Simulation summary

Q: What does AM05 give for AlSr$_2$GeAs (P2$_1$/m, #11) (remark: doubtful: it includes the strain energy of another functional's geometry)?
A: The energy of formation is -0.64 eV per atom.